DFT results

Within transition-state theory on r2SCAN+rVV10, the reaction Ru(tmm)(CO)3 → Ru(tmm)(CO)2* + CO (Ru(tmm)(CO)3 = tricarbonyl(trimethylenemethane)ruthenium) at a full inhibitor layer of butylphosphonic acid (bound by BuPO3H2 + OH* → PC4H10O3* + H2O; 0.7 per nm²) on SiOCH model surface of methylated a-SiO2 (2.8 Si-CH3/nm², 1.4 OH/nm²) (in-plane cell area 1.45 nm², pressure of the gas 10 Pa) (remark: not checked against measurements; one patch of a glass that a learned potential made; the slab may have a lower form; with estimated vibrations) is found to have a log10(k_des/s⁻¹) of the gaseous product at 250 °C of 12.6 and a lg of the reactive collision probability at the surface at 250 °C of -17.9.